Calculated properties

When gaseous Fe(PF3)3 is calculated with r²SCAN-D4//PBE0-D3(BJ), the open-shell broken-symmetry singlet energy relative to the triplet is 67.7 kJ mol⁻¹. When gaseous Ni(C5Me5)2 is calculated with ωB97M(2)//PBE0-D3(BJ), the open-shell broken-symmetry singlet energy relative to the triplet is 20.2 kJ mol⁻¹. When gaseous OsO2 is calculated with PBE0-D3(BJ), the open-shell broken-symmetry singlet energy relative to the triplet is 24.1 kJ mol⁻¹. We ran ωB97M(2)//PBE0-D3(BJ) on gaseous Ti(NMe2)2 and found that its open-shell broken-symmetry singlet energy relative to the triplet is 29.0 kJ mol⁻¹. When gaseous PtI2 is calculated with PBE0-D3(BJ) (remark: spin-orbit coupling is treated only roughly), the open-shell broken-symmetry singlet energy relative to the triplet is 19.5 kJ mol⁻¹. When gaseous CrBr4 is calculated with PBE0-D3(BJ), the open-shell broken-symmetry singlet energy relative to the triplet is 58.9 kJ mol⁻¹. We ran ωB97M(2)//PBE0-D3(BJ) on gaseous NiCl2(thf) (thf: tetrahydrofuran) and found that its open-shell broken-symmetry singlet energy relative to the triplet is 46.1 kJ mol⁻¹. When gaseous PtF4 is calculated with r²SCAN-D4//PBE0-D3(BJ) (remark: spin-orbit coupling is treated only roughly), the open-shell broken-symmetry singlet energy relative to the triplet is 18.9 kJ mol⁻¹.